crystal, symmetry, case, functional, remark, result
F-terminated Si(100)-(2×1) (one F per dimer atom), -, "etch step (*Si)2CF2 + HF(g) → (*Si)CHF2 + *SiF (HF breaking the C-Si back bond; once the site has reacted with 1 F2; C in place of the reacting Si atom), 1.18 nm² cell", HSE06-D3(BJ)//r2SCAN+rVV10, "its k-points omit Γ, so the gap may be too wide", "theoretical electronic gap of the starting thin slab model, counting surface states 1.92 eV; slab valence band maximum (VBM) including surface states, relative to vacuum, before reaction -7.17 eV; E_LUMO − E_vac of the slab before reaction -5.25 eV; theoretical HOMO–LUMO gap of the thin slab at the transition state, including surface states 1.86 eV; theoretical E_gap (thin slab, incl. surface states, products adsorbed) 2.06 eV"
"Si(OSiH3)3-NHSiH3 + F⁻ reaction in water (Si–N cleavage, silicon oxynitride cluster model)", -, "3 further explicit waters, etchant at 1 mol/L, associative path", ωB97M-V/C-PCM//B3LYP-D4, this method missed its lab check; the change with temperature is unreliable; ωB97M-V's Si-N barriers are far below those from measured etch rates, log10 of the Eyring rate constant per bond (s⁻¹) at 80 °C and 1 M etchant -1.4
"bare cubic TaN(100), distorted", -, "N atom (bonded to H and 2 Si, and to Ta of the surface) of intact adsorbed SiMe3(NHSiMe3), coverage 0.65 per nm²", r2SCAN on r2SCAN+rVV10 geometries, "the thin slab distorts; the surface is metastable, as it has a lower form; at best metastable, as a reacted form is lower; the hole is probably overscreened in this small cell", Bader charge of N with the core hole (hole charge included) -1.62 e; core-hole-induced increase in the adsorbate's Bader electron count (overestimates CT) 0.52
the gas-phase reaction AlCl2(NHtBu) → AlCl2(NH2) + Me2C=CH2, -, -, CCSD(T)//PBE0-D3(BJ), not checked against measurements, ΔH_298K for the reaction 57.9 kJ/mol
"hydroxylated α-cristobalite SiO2(101) (4.9 OH/nm², single silanols)", -, "etch step (*NH)2(*O)SiF + HCl(g) → (*NH)2SiClF + *OH (HCl breaking the Si-O back bond; NH in place of two of the site's O neighbours), 1.63 nm² cell", transition-state theory on HSE06-D3(BJ)//r2SCAN+rVV10 with a CCSD(T) cluster correction, r2SCAN+rVV10 missed its lab check on barriers, common logarithm of the rate in s⁻¹ per empty site for crossing the barrier from the gas at 1 Torr and 25 °C -28.2; common logarithm of the rate in s⁻¹ per empty site for crossing the barrier from the gas at 1 Torr and 250 °C -15.2; common logarithm of the rate in s⁻¹ per empty site for crossing the barrier from the gas at 1 Torr and 600 °C -8.2; log10 of the rate constant in s⁻¹ for reaction from the adsorbed state at 25 °C -25.8; log10 of the rate constant in s⁻¹ for reaction from the adsorbed state at 250 °C -9.6; log10 of the rate constant in s⁻¹ for reaction from the adsorbed state at 600 °C -1.1
nickel zinc germanide Ni2ZnGe, Fm-3m, -, DFT (r2SCAN), not checked against measurements, "electron-phonon coupling constant λ 0.596; transport lambda from the Eliashberg transport spectral function, 2∫α²_trF(ω)/ω dω 0.733; ωln (log-averaged phonon frequency) 10.6 meV"
monoclinic hafnium oxide, P2_1/c, "Mo substitutional on Hf, charge 0, spin 1, about C1 symmetry, nucleus: Hf with 7 O at 2.04 to 2.25 Å, 3.41 Å from the atom with the most spin", PBEsol on HSE06 geometries, hardly checked against measurements for such a metal; the isotropic part lacks core polarization, isotropic hyperfine coupling constant of ¹⁷⁷Hf 9.20 MHz; axial hyperfine constant b of hafnium-177 with A∥ = a + 2b 0.39 MHz
V3Ga2N, P4132, r2SCAN structure, LAK, "a lower, magnetic state may exist", "specific Sharvin conductance, (001) plane 0.161 ×10¹⁵ S/m²; specific Sharvin conductance, (110) plane 0.163 ×10¹⁵ S/m²; specific Sharvin conductance, (111) plane 0.165 ×10¹⁵ S/m²"
reaction Ni(tmeda)Cl* → NiCl* + tmeda* on Si-terminated NiSi2(111), -, tmeda: tetramethylethylenediamine, rev-vdW-DF2, "the barrier may be far too high, as the path may not begin at the reactant's lowest pose", "Ni–N distance in the transition state, breaking bond 2.36 angstrom; rigid-slab imaginary frequency at the first-order saddle point, given as a positive number 61 1/cm; Bader charge on the adsorbate in the transition state (net) -0.54 e; zero-point energy contribution to the forward activation barrier -0.02 eV"
gaseous InF3(CO)⁺, -, "doublet, rearranged, cation of: carbonyltrifluoroindium", ωB97X-D3(BJ), -, zero point energy (ZPE) 0.336 eV; min. harmonic vib. freq. 41 1/cm; highest vibrational frequency in the harmonic approximation 2105 1/cm
cleavage of the Ge–O bond by HCl in water for the Ge(OH)2F-OSiH3 cluster model of oxidized SiGe, -, "3 further explicit waters, etchant at 1 mol/L, its parts already together, associative path", LC-ωPBE-D3(BJ)/SMD//B3LYP-D4, this method missed its lab check, "complexation free energy at 25 °C (reactant complex minus separated reactants) 21.1 kJ/mol; ΔG_TS1 relative to the sum of the isolated reactants (Ge–Cl bond making, T = 25 °C) 24.6 kJ/mol; relative Gibbs energy of intermediate 1 (adduct, 25 °C, separated reactants = 0) 8.8 kJ/mol; relative free energy at 25 °C of the adduct formed as the second intermediate, with the sum of the isolated reactants set to zero 20.1 kJ/mol; G_rel of the 3rd TS (Ge-O bond-breaking step, T = 25 °C, zero at isolated reactants) 32.9 kJ/mol; Gibbs energy ΔG of the post-reactive complex relative to the reactants at infinite separation (25 °C) 20.6 kJ/mol"
β-molybdenum digermanide, I4/mmm, r2SCAN structure, r2SCAN + SOC, -, "ρ₀λ product along a (constant mean free path approximation) 66.0 ×10⁻¹⁶ Ω m²; (ρ₀λ)_c, constant mean free path 43.4 ×10⁻¹⁶ Ω m²; ρ×λ figure of merit (constant mean free path, from the isotropic average of the conductivity tensor) 56.2 ×10⁻¹⁶ Ω m²"
LaZnSn, P63/mmc, r2SCAN structure, DFT (r2SCAN), -, "ρ₀λ product along a (constant mean free path approximation) 74.9 ×10⁻¹⁶ Ω m²; (ρ₀λ)_c, constant mean free path 123 ×10⁻¹⁶ Ω m²; ρ×λ figure of merit (constant mean free path, from the isotropic average of the conductivity tensor) 86.1 ×10⁻¹⁶ Ω m²"
zinc-blende Si0.5Ge0.5, F-43m, "interstitial Fe atom, an ordered alloy, charge +1, spin 3/2, about C3v symmetry, nucleus: Si with 4 Ge at 2.38 to 2.44 Å and 1 Fe at 2.50 Å, 2.5 Å from the atom with the most spin", PBEsol on HSE06 geometries, the isotropic part lacks core polarization, Si-29 contact hyperfine constant 1.91 MHz; silicon-29 dipolar hyperfine coupling constant (A∥ − A_iso)/2 0.97 MHz
gaseous Cu(NHMe)⁺, -, "doublet, cation of: (methylamido)copper", ωB97X-D3(BJ), -, Hirshfeld partial charge on copper 0.70 e; Hirshfeld charge on the methylamido ligand 0.30 e; Hirshfeld ρs(Cu) 0.08; Hirshfeld spin population on the methylamido ligand 0.92
amorphous phase of In-Ga-Zn-O with 1:2:1 cation stoichiometry, -, "Ga atom (neighbours O at 1.88, 1.89 and 1.91 Å; nearest metal Zn at 2.82 Å; 1.59 Å from the defect) with the most spin in its sphere at an O vacancy (charge +1; the missing O was bonded to 1 In and 2 Ga; nearest metals Ga at 1.6 Å, Ga at 2.8 Å, In at 2.8 Å, In at 2.9 Å and Zn at 3.2 Å)", DFT (r2SCAN), not checked against measurements; a learned potential made the glass; this method's Ga and In couplings were 30 to 70% too small in two measured radicals; the isotropic part lacks core polarization; this form is never the stable one in HSE06, Ga-69 isotropic HFCC 3179 MHz; smallest-magnitude principal component of the ⁶⁹Ga HFC tensor 3101 MHz; principal ⁶⁹Ga HFCC (middle in magnitude) 3103 MHz; largest-magnitude principal value of the ⁶⁹Ga hyperfine tensor 3334 MHz
amorphous phase of In-Ga-Zn-O with 3:1:2 cation stoichiometry, -, "In atom (bonded to 6 O; 3.84 Å from the defect) at an O vacancy holding one H (charge -1; as H on metal; the missing O was bonded to 2 In and 2 Zn; nearest metals In at 1.3 Å, In at 1.7 Å, In at 2.8 Å, Zn at 3.8 Å and Ga at 3.8 Å)", HSE06 on r2SCAN geometries, "such values missed their lab check, which had only other elements; a learned potential made the glass; metals trap two of the electrons, and in HSE06 such forms are almost never as stable as charge +1", ¹¹⁵In C_Q -170 MHz
amorphous phase of In-Ga-Zn-O with 10:1:1 cation stoichiometry, -, "O atom (bonded to 4 In; 3.11 Å from the defect) at an O vacancy holding one H (charge +1; as H on metal; the missing O was bonded to 3 In; nearest metals In at 2.1 Å, In at 2.2 Å, In at 2.3 Å, In at 3.5 Å and In at 3.8 Å)", DFT (r2SCAN), "not checked against measurements; a learned potential made the glass; without the cell's charged background, about 0.2 eV higher per unit of positive charge; with the core hole its sign may differ", "O 1s binding energy shift in the initial-state approximation, relative to the O mean in the pristine film 0.32 eV; defect-induced initial-state shift in the O 1s binding energy of the same atom 0.18 eV"
two-atom system of uncharged Ru and Rh in free space, -, "lowest electronic state found, relative to the separate atoms", scalar-relativistic PBE0, not checked against measurements, E_int at R = 1.3 Å 38.75 eV; E_int at R = 1.4 Å 22.03 eV; E_int at R = 1.5 Å 12.12 eV; E_int at R = 1.6 Å 6.090 eV; E_int at R = 1.8 Å 0.392 eV; E_int at R = 2 Å -1.558 eV
one additional Cu atom in an amorphous SiO2 network carrying one OH group per six Si atoms, -, "charge +1, mean over cells", RPA on r2SCAN's orbitals, not checked against measurements; the glass is a bond-switching model; from 1 of 3 cells, change from r2SCAN in the barrier to migrate 10 Å from the lowest site -0.04 eV
H2O/2OH defect from one additional water molecule in a-InGaZnO4 (270 K/ps quench), -, "charge 0, as two hydroxyls, with O bonded to Ga at 1.88 Å, In at 2.14 Å, and O bonded to Ga at 1.90 Å, In at 2.24 Å", DFT (r2SCAN), a learned potential made the glass, harmonic frequency of the defect's highest localized mode with the host clamped 3687 1/cm; mean Bader charge on those oxygen atoms -1.29 e
Si solute at the Σ5(310)[001] STGB in fcc Ir, -, one solute atom per 0.94 nm², DFT (r2SCAN), this method missed its lab check, energy change on moving the solute from a substitutional site in bulk Ir to the most stable segregation site -0.91 eV
amorphous Al2O3 surface with OH at an areal density of 7.2 nm⁻², -, "F atom (bonded to Xe, and to Al of the surface) of intact adsorbed XeF2, coverage 0.90 per nm²", r2SCAN on r2SCAN+rVV10 geometries, "one small patch, and a learned potential made the glass; the surface is metastable, as it has a lower form; at best metastable, as a reacted form is lower; less sure, as electrons probably drifted into a level that the hole pulls down", Bader charge of F with the core hole (hole charge included) -0.03 e; core-hole-induced increase in the adsorbate's Bader electron count (overestimates CT) 0.33
homogeneous gas reaction in which SiHCl3 and BCl3 swap ligands to yield SiCl4 and BHCl2, -, -, CCSD(T)//ωB97X-D3(BJ), not checked against measurements, 298 K reaction enthalpy -14.0 kJ/mol